{"formula": "4H-CSi", "case": "Er_Si, 4H, Si(k) site, q = -1, free-carrier scattering neglected, directionally averaged", "xc": "HSE06 (partly with r2SCAN force constants) + T-matrix and Boltzmann transport", "remark": "the same calculation in r2SCAN missed its lab check on dopants that give free carriers; the defect's scattering is probably a little low; from a small supercell, whose images affect the defect strongly", "300 K lattice thermal conductivity at a defect density of 1E17 cm-3 [W m⁻¹ K⁻¹]": 467, "kL (300 K, defect conc. 1e18 cm⁻³) [W m⁻¹ K⁻¹]": 436, "lattice thermal conductivity κl (300 K, 1e19 defects/cm³) [W m⁻¹ K⁻¹]": 319, "lattice thermal conductivity (LTC) with 1 × 10^20 defects/cm^3 at T = 300 K [W m⁻¹ K⁻¹]": 136}
{"formula": "GaInO4Zn", "sg": "R3m", "case": "Al_Zn, modeled as ordered, 1 x 10^20 defects per cm^3 of charge +1, ignoring phonon scattering by free carriers, mean over all directions", "xc": "HSE06 (partly with r2SCAN force constants) + T-matrix and Boltzmann transport", "remark": "the same calculation in r2SCAN missed its lab check on dopants that give free carriers; the defect's scattering is probably a little low; the real, disordered material conducts heat much less well", "κ_lat at 300 K with the defect modeled as a pure force-constant perturbation [W m⁻¹ K⁻¹]": 23.7}